DFT results

Compound & Space group & System & Method & Remark & Substitution energy [eV] \\
\hline
Ti & C2/m & Hf(Ti) defect (site 1 of 2), site fraction 1/36 & PET-MAD-S 1.6 (machine-learned potential) & - & 0.2 \\
BaAu2SiSe4 & I222 & Sb substituting for Si, 1 in 4 & MS1 & doubtful: it includes the strain energy of another functional's geometry & 1.6 \\
MgHgSi2As4 & I-4 & Sb substituting for Si (site 2 of 2), 1 in 16 & HSE06 & doubtful: the k-mesh, or the interpolation on it, may be too coarse & 1.6 \\
Mg₃Zn₅Se₄Te₄ & Pm & I(Te) defect (site 3 of 4), site fraction 1/8 & r²SCAN+rVV10 & doubtful: it includes the strain energy of another functional's geometry & 1.1 \\
LiNbO3-type ZnTiO₃ & - & Pb(Zn) defect, site fraction 1/8 & r²SCAN+rVV10+SOC & - & 2.5 \\
W & Pm3̄n & Lu(W) defect (12-fold site), site fraction 1/32 & HSE06 & doubtful & 3.2 \\
La2Pt2Ge3 & P21/m & As substituting for Ge (3-fold site), 1 in 12 & HSE06 & - & -0.4 \\
Ta2Te3 & - & S substituting for Te (site 1 of 3) in a sheet, 1 in 18 & PBEsol & - & -1.1 \\
PtPd₅Ag₄ & P4/mmm & Ni(Pd) defect (site 1 of 3), site fraction 1/20 & r2SCAN & - & 0.7 \\
BaCuAlSi2 & I-4m2 & Zn substituting for Si, 1 in 10 & r²SCAN+SOC & doubtful: it includes the strain energy of another functional's geometry & 0.0 \\
AlB2-type TaB₂ & P6/mmm & W(Ta) defect, site fraction 1/8 & PBEsol & - & 1.7 \\
Hf₅Te₄ & I4/m & Br(Te) defect, site fraction 1/12 & AM05 & doubtful: it includes the strain energy of another functional's geometry & 0.8 \\
YZnSn & P6₃/mmc & In(Sn) defect, site fraction 1/12 & LDA & doubtful: it includes the strain energy of another functional's geometry & 0.3 \\
Na₂PdH₄ & I4/mmm & Ag(Pd) defect, site fraction 1/4 & PBEsol & - & 2.2 \\
BaLaAl₂O₆ & Fm3̄m & K(La) defect, site fraction 1/4 & TM & doubtful: it includes the strain energy of another functional's geometry & 7.9 \\
Zr₆NO & R32 & S(O) defect, site fraction 1/4 & PBEsol & doubtful: a label or description may not fit the structure that was computed & 2.6 \\
MnSb₂S₄ & P1̄ & N(S) defect (site 2 of 4), site fraction 1/16 & rVV10 & not the ground state; doubtful: the cells may differ in a second way, such as a distortion that only some of them made, so their differences needn't come from the stated change & 1.6 \\
Ba₃Ta₂O₇ & I4/mmm & Nb(Ta) defect, site fraction 1/4 & PBEsol & - & 0.1 \\
ScCuSe₂ & P2/m & Sb(Se) defect (next to 2 Cu and 3 Sc), site fraction 1/16 & PBEsol & - & 2.3 \\
Sc₃InO & R3̄m & N(O) defect, site fraction 1/7 & MACE-MPA-0 (machine-learned potential) & - & 1.9 \\
SrPtIn & P31m & Cd substituting for In, 1 in 9 & PBEsol & - & 0.3 \\
Ag₄Cu₅ & Cm & Co(Cu) defect (site 2 of 5), site fraction 1/20 & r²SCAN+rVV10 & doubtful: it includes the strain energy of another functional's geometry & 0.7 \\
CaY2ZrP4 & P2/m & Ti substituting for Zr, 1 in 4 & PBEsol & - & 1.2 \\
C54 RuAl₂ & - & Nb(Ru) defect, site fraction 1/8 & PBEsol & doubtful & 2.8 \\